Calculated properties

LAK on r2SCAN geometries predicts that an O atom (bonded to 1 In and 2 Ga at 1.87 to 2.10 Å) in amorphous indium gallium zinc oxide with an atomic ratio of In:Ga:Zn = 1:4:1 (non-defective cell, melt-quench realization 6) (remark: such values missed their lab check; a learned potential made the glass) has a ¹⁷O quadrupole coupling C_Q (eQV_zz/h) of 6.31 MHz.

r2SCAN+rVV10 with PBEsol's Born charges and ε∞ predicts that the Ruddlesden-Popper form of Sr$_4$Hf$_3$O$_{10}$ (film orientation: (001), biaxial strain: 0%, SG: P21/c, axes: ideal RP cell, a ≤ b, T: 0 K, single domain, constant strain) (remark: not checked against measurements; the Ruddlesden-Popper cell can't hold tilts that may lower it) has a directionally averaged static relative permittivity ε$_r$ of 24.9, an out-of-plane static κ of 18.9, a static dielectric constant along a of 27.9, a static κ along the b axis of 27.9 and a c-axis static dielectric constant of 18.9.

GGA-PBEsol predicts that Pt in Fm-3m (under uniaxial tension along [111], all other stress components relaxed) (remark: sensitive to the electronic smearing; past the first instability in r2SCAN) has a true stress in tension at 5% strain of 9.44 GPa, a true stress in tension at 7.5% strain of 13.8 GPa, a true stress in tension at 10% strain of 17.7 GPa, a true stress in tension at 12.5% strain of 21.0 GPa, a true stress in tension at 15% strain of 23.5 GPa and a true stress in tension at 17.5% strain of 25.3 GPa.

DD-PBE0 gives a single H trapped at an O vacancy in amorphous Ga–Zn–O with an Ga:Zn cation ratio of 5:1 (site mean, E$_F$ set to the CBM, μ values = ½E(O$_2$) and ½E(H$_2$)) (remark: a learned potential made the glass; not checked against measurements; at some sites another trap is over 1 eV lower) an energy required to form the defect in charge state -1 of 3.83 eV.

r2SCAN+rVV10 in VASP predicts that hexafluoroacetylacetone (enol) adsorbed on fluorinated monoclinic ZrO2(-111), with 18.0 F per nm² (molecular adsorption, coverage 0.75 nm⁻²) (remark: not checked against measurements; the surface is metastable, as it has a lower form; a bond of the surface opens) has a ΔE$_{ads}$ (negative means binding) of -1.11 eV.

rev-vdW-DF2 gives a 2-atom Re cluster adsorbed on H-passivated Si(100)-2×1, one H bonded to every dimer atom (putative ground state, reactive adsorption included) (remark: the same calculation in r2SCAN+rVV10 missed its lab check; it reacts with the surface, and a lower structure may well be missing) a formation energy per atom relative to the bulk metal of 2.44 eV and an energy released per atom on forming the adsorbed cluster from free gas-phase atoms (positive if exothermic) of 5.65 eV.

r²SCAN gives a recoiling O atom in HfO2 (monoclinic baddeleyite structure, axes a < b < c, β = 99°, bonded to 4 Hf, 192-atom cell at 0 K, kicked about 3° off the line of one of its bonds, away from that neighbour, 43° from pointing at a bonded neighbour, 129° from the c axis, on a line that passes 0.9 Å from the O atom 3.7 Å ahead, one trajectory after a recoil of 35.7 eV) (remark: not checked against measurements) a highest potential energy of any trajectory frame, referenced to the ideal crystal of 26.00 eV.

r2SCAN with half a core hole gives an O atom (neighbours Ga at 1.87 Å (which has 4 O), Ga at 1.91 Å (4 O), Ga at 1.92 Å (3 O); 3.22 Å from the defect) at an O vacancy (charge 0; the missing O was bonded to 3 Ga; nearest metals Ga at 1.4 Å, Ga at 1.7 Å, Ga at 2.5 Å, Ga at 3.3 Å and Ga at 3.4 Å) in amorphous Ga2O3 (remark: such values missed their lab check; a learned potential made the glass) an O K-edge NEXAFS onset shift referenced to the same atom without the defect of -0.83 eV and a shift in the center of gravity of the O K-edge absorption relative to the same atom without the defect of -0.06 eV.

PBEsol on HSE06 geometries gives the $\mathrm{Al_{Ga}}$-$\mathrm{Mn_{Ga}}$ associate in alpha-GaN (charge 0, spin 2, about Cs symmetry, nucleus: Ga with 4 N at 1.95 Å, 3.18 Å from the atom with the most spin, mean of 2 alike) (remark: the sign means little, as η is near 1) a ⁶⁹Ga quadrupole coupling constant of -2.21 MHz.

r2SCAN with a full core hole gives an O atom (neighbours Zn at 1.98 Å (which has 4 O), Zn at 2.00 Å (4 O), In at 2.16 Å (5 O), In at 2.20 Å (6 O)) in low-density a-InGaZnO$_4$ (ρ = 5.53 g/cm³) (pristine, quenched model 7, 1 eV broadening, energies calibrated against the measured ZnO peak) (remark: not checked against measurements; a learned potential made the glass) an O K-edge σ$_{abs}$ at peak 1 of 2 of 1.12 Mb and a cross section at the 2nd of 2 maxima in the O K-edge NEXAFS of 1.15 Mb.

ωB97M-V//ωB97X-D3(BJ) predicts that the gas-phase dissociative electron attachment e⁻ + FeCpMe(CO)2 → FeMe(CO)2 + Cp⁻ (remark: not checked against measurements; the double hybrid and the other functionals disagree; a ground state's spin is unsure) has a thermochemical threshold E$_{th}$(0 K) of 1.65 eV.

HSE06 gives the point defect $\mathrm{Si_{i}}$ in ordered In$_{0.25}$Al$_{0.75}$As in P-43m (atomically ordered alloy) a closest silicon–aluminum distance, charge state +2 of 2.66 Å, a closest silicon–aluminum distance, charge state 0 of 2.31 Å and a closest silicon–aluminum distance, charge state -2 of 2.35 Å.

r2SCAN+rVV10 predicts that the reaction Si-N-H* + AlMe3 → Si-N-AlMe2* + CH4 (next cycle's ligand exchange; following N-H* + SiCl4 → N-SiCl3* + HCl and then N-SiCl3* + NH3 → N-SiCl2(NH2)* + HCl and then N-SiCl2(NH2)* + NH3 → N-SiCl(NH2)2* + HCl and then N-SiCl(NH2)2* + NH3 → N-Si(NH2)3* + HCl; the grafted Si is bonded to one NH of the surface) on β-Si3N4(0001) with 6.0 NH2 and 6.0 NH per nm² (1.50 nm² cell) has a length of the newly formed Al–N bond in the product of 1.83 Å.

r2SCAN on HSE06 geometries gives Ga on Hf's site next to W on Hf's site in HfZrO4 in Pc (polar orthorhombic phase, Hf and Zr in alternate (001) planes, charge -2, spin 3/2, about C1 symmetry, nucleus: O with 1 Ga at 1.93 Å, 1 W at 2.10 Å and 1 Zr at 2.13 Å, 2.1 Å from the atom with the most spin) (remark: in a test radical the isotropic part was over 25% off the all-electron value) a Fermi contact hyperfine coupling a$_{iso}$ of ¹⁷O of -3.84 MHz and an axial component of the ¹⁷O hyperfine tensor, (A∥ − A$_{iso}$)/2 of 1.89 MHz.

r2SCAN on r2SCAN+rVV10 geometries predicts that the reaction As-Se + NH3 → As-NH2 + H-Se of one molecule with one As-Se bond in As$_2$Se$_3$ with an amorphous structure (3-bond average, typical sites) (remark: barely checked against measurements; a learned potential made the glass; probably about 0.2 eV too low, to judge by coupled cluster on molecules; at some sites the attacked bond doesn't fully break; a higher saddle may lie on the way; at some sites a higher saddle may lie on the way) has a transition state energy E$_{TS}$ (referenced to the free gas and pristine glass) of 1.62 eV.

r²SCAN gives an O atom (bonded to 4 In; 2.25 Å from the defect) at an O vacancy (charge 0; the missing O was bonded to 3 In; nearest metals In at 1.6 Å, In at 1.7 Å, In at 2.0 Å and In at 3.8 Å) in amorphous In-Zn-O with In:Zn = 5:1 (remark: not checked against measurements; a learned potential made the glass; with the core hole its sign may differ) an initial-state ΔBE(O 1s) vs. the O mean in the defect-free film of 0.41 eV and an initial-state oxygen 1s core-electron binding energy minus that of the same atom without the defect of 0.47 eV.